Simulation summary

Q: What does PBE+D3(BJ) give for La2GeI2 (No. 12)?
A: The G_VRH is 13.90 GPa, the Young's modulus E in the Hill approximation is 35.00 GPa and the ν (Hill average) is 0.259.